DFT results

| Crystal | System | Functional | Remark | Result |
|---|---|---|---|---|
| clean NiSi(010) (Pnma setting, b the shortest axis) | Cl atom (in Cl2Ge; bonded to Ge) of reacted GeCl4 (split into Cl3Ge (on Ni and Si) and Cl (on Si)), surface coverage 0.89 nm⁻² | r²SCAN+rVV10 | the thin slab distorts; the surface is metastable, as it has a lower form; other products may be lower | Cl-Ge bond distance 2.16 Å; height above the topmost non-hydrogen atom of the adsorbate-free surface 4.2 Å |
| clean α-Al2O3(0001) | Cl atom (in Cl3Ge; bonded to Ge; one of 2 alike) of reacted GeCl4 (split into Cl3Ge (on Al and O) and Cl (on Al)), surface coverage 0.73 nm⁻² | r²SCAN+rVV10 | other products may be lower | Cl-Ge bond distance 2.08 Å; height above the topmost non-hydrogen atom of the adsorbate-free surface 2.8 Å |
| p(2×2) asymmetric-dimer reconstruction of clean Si(100) | Cl atom (in Cl2Ge; bonded to Ge, and to Si of the surface; one of 2 alike) of reacted GeCl4 (split into Cl2Ge (on Si) and 2 × Cl (on Si)), surface coverage 0.85 nm⁻² | r²SCAN+rVV10 | other products may be lower | Cl-Ge bond distance 2.47 Å; length of the Cl-Si bond to the substrate 2.31 Å; height above the topmost non-hydrogen atom of the adsorbate-free surface 1.7 Å |